Computed values

Compound & Space group & Case & Functional & Remark & Result \\
\hline
MgO (magnesia) & Fm$\bar{3}$m & Co$_\text{Mg}$, charge -1, spin 1, about Oh symmetry, nucleus: Co with 6 O at 2.21 Å, part of the defect and with the most spin & hybrid DFT (HSE06) & transition-metal guests' couplings missed their lab check; the orbital term is left out, and may be large & ⁵⁹Co HFC principal value A$_{ii}$ of least magnitude -187 MHz; cobalt-59 hyperfine coupling tensor eigenvalue with the second-largest absolute value -187 MHz; ⁵⁹Co principal hyperfine coupling constant of largest magnitude -187 MHz; core-polarization contribution to the isotropic hyperfine coupling of ⁵⁹Co -238 MHz \\
ZnSe & F-43m & in shear on (111) along [1-10], other stresses relaxed & RPBE & the same calculation in r2SCAN missed its lab check & theoretical strength in shear τ$_{th}$ (first local maximum of the Cauchy stress) 4.63 GPa \\
a-Si$_3$N$_4$ (NH$_2$ areal density = 4.3 nm⁻², NH areal density = 4.3 nm⁻²) & - & etch step (*N)2SiF2 + HCl(g) → (*N)SiClF2 + *NH (HCl breaking the Si-N back bond; once the site has reacted with 1 HF), Si site with initial bond lengths Si-F 1.59, 1.60 Å and Si-N 1.71, 1.73 Å, breaking the 1.71 Å bond, 1.16 nm² cell & HSE06-D3(BJ)//r2SCAN+rVV10 & not checked against measurements; one patch of a glass that a learned potential made; one site of one small amorphous model; the surface is metastable, as it has a lower form & reaction energy from separated reactants to product at the most favorable site found -0.97 eV \\
XeF$_2$ adsorbed on fluorinated bixbyite Y$_2$O$_3$(111) with 3.1 bridging F per nm² & - & adsorbed as the whole molecule, 0.52 per square nanometre & RPBE-D3//r2SCAN+rVV10 & not checked against measurements; at best metastable, as a reacted form is lower in r2SCAN+rVV10 & electronic adsorption energy ΔE$_{ads}$, exothermic negative -0.47 eV \\
P-on-Mo substitution at the tetragonal-MoSi$_2$(110)/3C-SiC(111) coincidence interface, Si-terminated on the SiC side & - & 1 solute per 0.71 nm², 4:9 surface unit cell match, twist angle 0.1°, SiC strain -2% and -2.3% & DFT (r2SCAN) & not checked against measurements; an idealized interface, with no sites tried inside the SiC; includes a transfer of charge that parted faces wouldn't have & ΔE$_{seg}$ (substitutional site in bulk MoSi$_2$ → SiC fracture surface, < 0 if bound) -6.51 eV \\
Be-doped SiGe (F-43m, 7.3×10²⁰ cm⁻³, 3.12% of Si sites substituted) & - & atomically ordered alloy, neutral dopants on a regular lattice, r2SCAN cell of the dopant-free crystal, SOC off & HSE06 on r2SCAN geometries & not checked against measurements & CBM-referenced L-valley energy of the dopant-free host 0.427 eV; L-valley energy relative to the conduction band edge (doped minus undoped) 0.013 eV \\
surface reaction Si$_3$H$_8$_ad → SiH$_3$SiHSiH$_3$_ad + H_ad on Si-terminated TaSi$_2$(10$\bar{1}$2) in the presence of 7.9 coadsorbed Br per nm² & - & simulation cell of 1.53 nm² in the surface plane & optB88-vdW//rev-vdW-DF2 & the same calculation in rev-vdW-DF2 missed its lab check on clean surfaces' barriers; the surface itself rearranges; an adsorbed state may be short-lived; the layer has a lower arrangement that the search missed; the layer rearranges into a higher form than its reference, and a lower one may exist; may include a further rebuilding of the surface; only an estimate, as no saddle converged & E$_{TS}$ − E(separately adsorbed products) 1.24 eV \\
gaseous OsI & - & name: osmium monoiodide & binary-encounter-Bethe (BEB) theory on G0W0 levels//ωB97X-D3(BJ) & not checked against measurements & maximum of the total ionization cross section σ$_{ion}$(E) for electron collisions 13.4 Å²; electron energy at the ionization cross section maximum 56 eV \\
AlAs & F-43m & Mn on Al's site at the As core of the 30° Shockley partial, Burgers vector 1/6⟨112⟩, line along ⟨110⟩, glide plane (111), core structure: glide set, with its core atoms paired along the line, one defect per 16.1 Å of line & HSE06 on r2SCAN geometries & not checked against measurements & ground-state charge of the core-segregated defect with E$_F$ at the middle of the band gap -1 e; equilibrium charge state q in the bulk for E$_F$ = E$_{VBM}$ + E$_g$/2 -1 e; Fermi level above the bulk VBM at which the defect in the bulk changes between charge states +1 and 0 0.03 eV; Fermi level above the bulk VBM at which the defect in the bulk changes between charge states 0 and -1 0.34 eV \\
O at the Σ5 (210)[001] symmetric tilt grain boundary in fcc Au & - & one solute atom per 0.76 nm² & DFT (r2SCAN) & not checked against measurements & free surface segregation energy of an interstitial solute relative to bulk Au, solute left in place on cleaving (< 0 when bound) -1.28 eV \\
Ta$_2$N (ditantalum nitride) & P$\bar{3}$1m & migration of the vanadium interstitial & optB86b-vdW on r2SCAN geometries & not checked against measurements & barrier to migration parallel to the (001) plane 0.61 eV; 3D migration barrier 0.79 eV; solution energy at the highest saddle point, relative to bulk V 7.01 eV \\
ferroelectric lithium tantalate & R3c & Nb$_\text{Li}$ & hybrid DFT (HSE06) & - & ZPL position for hole capture by a center of charge +3 3.79 eV; reorganisation energy λ for hole capture by a centre of charge +3 1.23 eV; average phonon energy for hole capture in charge state +3 74 meV; lower bound on the Huang–Rhys factor S for hole capture in charge state +3 16.8; classical hole capture barrier (q = +3) 1.32 eV; emission peak energy for radiative hole capture in charge state +3 2.55 eV \\
(001)-oriented anatase TiO$_2$/SnO$_2$ superlattice & - & (5,1) stacking, σ = 0, space group I$\bar{4}$m2, a ≤ b in the ideal anatase cell, single domain, 0 K, clamped (fixed-strain) response & DFT (LDA) & the same calculation in r2SCAN+rVV10 missed its lab check & orientationally averaged static dielectric constant 41.1; static dielectric constant along the stacking direction 20.1; static ε$_r$ (E ∥ a) 51.5; ε$_b$(0) 51.5; static permittivity parallel to the c axis 20.1 \\
clean Rh(111) & - & ordered monolayer of the phosphonic acid C18H39O3P (R-PO(OH)2 → RPO3H* + ½ H2, R = octadecyl) & rev-vdW-DF2 & this kind of calculation missed its lab check & energetically most favorable coverage on a per-molecule basis (out of 3.22, 4.02 and 4.6) 4.02 molecules/nm² \\
gaseous RuI(CO) & - & name: carbonyliodoruthenium & binary-encounter-Bethe (BEB) theory on G0W0 levels//ωB97X-D3(BJ) & not checked against measurements; a ground state's spin is unsure & total cross section for ionization by electron impact at 10 eV 0.625 Å²; total cross section for ionization by electron impact at 12 eV 2.09 Å²; total cross section for ionization by electron impact at 15 eV 4.38 Å²; total cross section for ionization by electron impact at 20 eV 7.48 Å²; total cross section for ionization by electron impact at 30 eV 11.5 Å²; total cross section for ionization by electron impact at 50 eV 14.2 Å² \\
H-covered Si(001)-2×1 & - & band of the Si-B stretch of BH2 bonded to two Si (the lower in wavenumber of 2 such; one mode per cell) at the reacting site after the step BH3(g) + H* → BH2* + H2(g) (at a surface Si atom), 2.4 nm² cell & r2SCAN+rVV10 & other bonds also changed, which the equation doesn't show; the product may have lower forms & mean bond length ⟨r⟩ of the stretching bonds 2.088 Å; bond-parallel Cartesian force constant k$_∥$ between the two bonded atoms 5.1 eV/Å² \\